Calculations on NaCaPaO4 [Imma] with HSE06 yield a theoretical bandgap energy of 5.25 eV.
Calculations on NaAu(SO4)2 [P21/c] with HSE06 yield a theoretical bandgap energy of 3.52 eV.